Simulation summary

Within HSE, rhombohedral cadmium hafnate (CdHfO₃) (space group R3, no. 146) (R3 ordered phase, 88% dissimilar pairs) is found to have a density ρ of 8.730 g/cc, an average nearest-neighbour interatomic distance of 2.093 Å, a unit-cell parameter a of 5.541 Å and a c lattice constant of 29.09 Å.
triclinic C₄H₅N₃Se (space group P1̄, no. 2) was studied in HSE06+D3(BJ), where its theoretical bandgap energy equals 4.66 eV.
hexagonal Nb₄Ni₃ (space group P6/mmm, no. 191) was studied in r²SCAN, where its volume per atom equals 14.6 A^3/atom.
tetragonal Au₁₂Zn₃Sn (space group P4/mmm, no. 123) was studied in PET-OMAD-S (machine-learned potential), where its volume per atom equals 16.7 A^3/atom.
tetragonal TaWSi₄ (space group P4/nmm, no. 129) was studied in HSE, where its electronic density of states near the Fermi level (within about 0.4 eV) equals 0.162 states/eV per atom.
Cd2Hg3Te5 (space group I-4m2) was studied in B3LYP, where its theoretical bandgap energy equals 0.55 eV.
CsCl-type RhIn (space group Pm-3m) (+0.5% uniaxial strain along [111]) was studied in MS-B86bl, where its electronic density of states near the Fermi level (within about 0.2 eV) equals 0.604 states/eV per atom, its average Fermi velocity equals 3.702 10⁵ m/s, its E(ε) − E(0) equals 0.224 meV atom⁻¹ and its uniaxial normal stress (compression negative) equals 1.014 GPa.
orthorhombic ZnCdH₄F₈ (space group F222, no. 22) was studied in GGA-PBEsol, where its ΔH_f equals -1.87 eV atom⁻¹.